Computed values

| Compound | Space group | System | Functional | Remark | Result |
|---|---|---|---|---|---|
| alpha-Al₂O₃ | R3̄c | Mg_Al-Mg_Al pair, charge -1, spin 1/2, about C1 symmetry | PBEsol on HSE06 geometries | - | total aluminum spin population 0.00 electrons; total magnesium spin population 0.00 electrons; total oxygen spin population 1.00 electrons |
| wurtzite AlN | P63mc | Ge on Al's site next to Hf on Al's site, charge +1, spin 1/2, about C1 symmetry | DFT-HSE06 | this charge is never the stable one | total aluminum spin population 0.14 electrons; total germanium spin population 0.23 electrons; total hafnium spin population 0.19 electrons; total nitrogen spin population 0.44 electrons |